First-principles data

linear response in r²SCAN gives C1 O5 Sc5 (C2/m) an electron-phonon coupling λ of 0.259. linear response in r²SCAN gives Ga3 Nd2 Zn2 (Cmcm) (spin-orbit: if heavy) an electron-phonon coupling λ of 0.58. linear response in PBEsol gives Pt2 Sc1 Si1 (Pnma) an electron-phonon coupling λ of 0.311. linear response in r²SCAN gives Ge1 Ni1 Pt2 (Fmmm) an electron-phonon coupling λ of 0.11. linear response in r²SCAN predicts that rock-salt ScAs (Fm-3m) has an electron-phonon coupling λ of 0.10. linear response in r²SCAN gives B2 Mg2 Rh5 Si1 (P4/mbm) an electron-phonon coupling λ of 0.12. linear response in r²SCAN predicts that Ga2 Mg5 (Ibam) has an electron-phonon coupling λ of 0.40. linear response in r²SCAN gives In3 Zr1 (I4/mmm) an electron-phonon coupling λ of 0.23. linear response in r²SCAN gives Ho3 S4 (Cmmm) an electron-phonon coupling λ of 0.26. linear response in PBEsol gives NaAu4In2 (I4/mcm) an electron-phonon coupling λ of 0.42. linear response in r²SCAN predicts that Ba2Zn6Ge3 (P-62m) has an electron-phonon coupling λ of 0.65. linear response in r²SCAN predicts that TiAg2 (P4/nmm) has an electron-phonon coupling λ of 0.32.